Ca2Ni3O8 (C2/m), (110) surface, 15.0 Å film by DFT (LDA) -> CBM depth below vacuum 5.20 eV
TiWCu, (100) film, about 8 Å thick (on the ordered crystal's own axes), with Ag for the outermost Cu by DFT (r2SCAN) -> density of states N(E) averaged over approximately E_F ± 0.2 eV 0.647 states/eV per atom, spin polarisation of the electronic states near the Fermi level 10.55 %, largest single-site spin moment (m_max) 0.823 μB
TiCrN (P4/nmm), neutral Ti-on-Cr antisite, 24-atom cell, from the pure elements by DFT-PBEsol -> defect formation energy -0.11 eV
TaMoS2Se2 (P2/m), sheet, 2 layers by HSE06+D3(BJ) -> WF 5.67 eV
hexagonal GaHf6Sb2 (P-62m, no. 189) by DFT (r2SCAN) -> cell parameter a 7.516 Å, cell length c 3.879 Å, volumetric mass density 12.11 g/cm3, nearest-neighbor distance averaged over all atoms 2.832 Å, minimum interatomic distance 2.666 Å
cubic Ir7V (Fm-3m, no. 225), neutral vanadium on the Ir site (next to 10 Ir and 2 V), 32-atom host supercell, Ir-rich regime by DFT-PBEsol -> defect formation energy 1.11 eV
rhombohedral Bi2AsTe (R-3m, no. 166), (10-10) surface, slab thickness = 5.2 Å by DFT-PBEsol (remark: doubtful) -> density of states N(E) averaged over approximately E_F ± 0.2 eV 0.265 states/eV per atom
rhombohedral Mo6SrPS7 (R-3, no. 148), distant dopant pair by DFT (r2SCAN) -> minimum P–P separation 5.638 Å
CaMg8Al4 (C2/m), neutral Ca interstitial, 26-atom cell by hybrid DFT (HSE06) -> density of states N(E) averaged over approximately E_F ± 0.4 eV 0.369 states/eV per atom
monoclinic Sn3Cu3ZnSiP8 (C2, no. 5) by hybrid DFT (HSE06) (remark: doubtful: it includes the strain energy of another functional's geometry) -> enthalpy of mixing ΔH_mix from the C2 end members Zn4Sn3SiP8 and Cu4Sn3SiP8 17.44 meV per atom
GaSiGe2C3N (Pm) by DFT-PBEsol -> hole conductivity effective mass (directional harmonic mean) 0.559 m0, Hill-averaged shear modulus G_H 146.4 GPa, polycrystalline Young's modulus (Hill) 350.8 GPa, highest Gamma-point phonon wavenumber of the calculated cell 817.3 cm-1, enthalpy of mixing ΔH_mix from the Pm end members GaSi3C3N and GaGe3C3N 17.64 meV per atom, Voigt-Reuss-Hill Poisson ratio ν_VRH 0.198
monoclinic La4Mg4N4S3O (Cm, no. 8) by DFT (r2SCAN) -> formation energy per atom -1.61 eV atom⁻¹
LuFe4Ge2 (P42/mnm), (100) surface, 10.5 Å film by DFT-PBEsol -> specific surface energy 2.15 J/m^2
monoclinic In2S3 (Cc, no. 9) by TASK -> onset of the high-absorption region (α ≥ 10/μm) 3.829 eV, reflectance R at λ = 589 nm 15.52 %, index of refraction n for 589 nm light 2.300, k at 589 nm 0.000, index of refraction n for 193 nm light 2.365, k at 193 nm 1.317; vs measured: In2S3 (γ, P-3m1): refractive index 3.06 (300 K, As-doped)
trigonal Au3Pt2Y3 (P31m, no. 157), substitutional Lu impurity at the Y site, 1 out of 9 by hybrid DFT (HSE06) -> substitution energy E_sub 0.04 eV
tetragonal Ir3Sc2Y (P4/mmm, no. 123), (101) surface, slab thickness = 12.3 Å by DFT-PBEsol -> computed band gap E_g 0.00 eV
SnZnSeTe, sheet by hybrid DFT (HSE06) -> computed max. energy gap near E_F 2.033 eV, computed HOMO-LUMO gap 2.033 eV
orthorhombic In2Bi2AgAu3 (Pmmm, no. 47) by DFT-PBEsol (remark: doubtful: the cell and its end members may not have kept one structure) -> enthalpy of mixing ΔH_mix from the Pmmm end members Au3Ag3In2 and Au3Bi3In2 46.53 meV per atom
B4PAs2Sb (Pmm2) by hybrid DFT (HSE06) -> computed max. energy gap near E_F 1.259 eV, computed HOMO-LUMO gap 1.259 eV
cubic AlZnCuPd (F-43m, no. 216), (110) surface, slab thickness = 10.6 Å by DFT (r2SCAN) -> specific surface energy 1.36 J/m^2
orthorhombic AlAu2 (Cmc2_1, no. 36), neutral missing Au atom (10-fold site), 36-atom host supercell, Al-rich regime by optPBE-vdW (remark: doubtful: it includes the strain energy of another functional's geometry) -> defect formation energy -0.10 eV
orthorhombic InAg2SbSe4 (Aem2, no. 39) by PET-MAD-S 1.6 (machine-learned potential) -> average volume per atom 28.5 Å³/atom
monoclinic PbMgBr4 (P2/m, no. 10), freestanding sheet, 1L by r2SCAN+D3(BJ) -> computed band gap E_g 3.47 eV
tetragonal K2AsOF5 (I4mm, no. 107) by DFT (r2SCAN) -> formation energy per atom -2.55 eV atom⁻¹
tetragonal GaKPo2 (I4/mcm, no. 140), (101) surface, slab thickness = 8.2 Å by hybrid DFT (HSE06) -> CBM depth below vacuum 3.19 eV
B2 CoZr, neutral missing Co atom, 32-atom host supercell, Zr-rich regime by DFT (r2SCAN) (remark: not the ground state) -> defect formation energy 0.99 eV
monoclinic AgCu3Sb4S8 (Pm, no. 6) by PET-MAD-S 1.6 (machine-learned potential) -> average volume per atom 21.7 Å³/atom
orthorhombic InBi3Se6 (Cmc2_1, no. 36), (100) surface, slab thickness = 11.5 Å by DFT-PBEsol -> CBM depth below vacuum 4.12 eV
orthorhombic GaTi3C (Cmmm, no. 65), neutral missing Ga atom, 30-atom supercell by AM05 -> density of states N(E) averaged over approximately E_F ± 0.4 eV 0.759 states/eV per atom
In2Al4PSb5 (P1), neutral In vacancy (next to 1 P and 3 Sb), 24-atom cell by hybrid DFT (HSE06) -> computed max. energy gap near E_F 0.580 eV, computed HOMO-LUMO gap 0.000 eV
rhombohedral Sn4CuNi2 (R-3m, no. 166) by PBEsol+DMFT -> largest long-lived d-shell local moment in the paramagnetic state 0.030 μB, maximum instantaneous local moment of a d shell 0.947 μB, quasiparticle mass enhancement 1.100
Rh5Al (P4/mmm), (110) surface, 7.7 Å film by DFT (r2SCAN) -> nearest-neighbor distance averaged over all atoms 2.542 Å, slab thickness d between the centres of the outermost atoms 6.336 Å, minimum interatomic distance 2.456 Å